Re7Ir (P-3m1); time-dependent r2SCAN; main peak of electron energy loss by TDDFT: 29.0 eV
WReB4 (Pmma); time-dependent r2SCAN; main peak of electron energy loss by TDDFT: 26.6 eV
LaMgAlS4 (Imma, no. 74); time-dependent r2SCAN; main peak of electron energy loss by TDDFT: 18.1 eV
Re8RuOs (Pm, no. 6); time-dependent r2SCAN; main peak of electron energy loss by TDDFT: 29.0 eV
BaCr5S8 (C2/m, no. 12); time-dependent r2SCAN; main peak of electron energy loss by TDDFT: 22.8 eV
Re8BC (P-6m2, no. 187); time-dependent r2SCAN; main peak of electron energy loss by TDDFT: 28.7 eV
WRuOs6 (P-6m2, no. 187); time-dependent r2SCAN; main peak of electron energy loss by TDDFT: 30.5 eV
Sr2InIrO6 (C2/m); time-dependent r2SCAN; main peak of electron energy loss by TDDFT: 31.7 eV
Al3AsS6 (P6_3, no. 173); time-dependent r2SCAN; main peak of electron energy loss by TDDFT: 18.4 eV
zinc-blende AlP (F-43m); time-dependent r2SCAN; main peak of electron energy loss by TDDFT: 16.7 eV
MnVS3 (P2_1/m, no. 11); time-dependent r2SCAN; main peak of electron energy loss by TDDFT: 22.1 eV
TiWB4 (Immm); time-dependent r2SCAN; main peak of electron energy loss by TDDFT: 25.1 eV
MoRe3B4 (P3m1, no. 156); time-dependent r2SCAN; main peak of electron energy loss by TDDFT: 27.1 eV
LiAlSiS4 (P-42c); time-dependent r2SCAN; main peak of electron energy loss by TDDFT: 17.7 eV
Th4CHS (Imma, no. 74); time-dependent r2SCAN; main peak of electron energy loss by TDDFT: 29.2 eV
Li2AcAlS4 (P3_121, no. 152); time-dependent r2SCAN; main peak of electron energy loss by TDDFT: 19.6 eV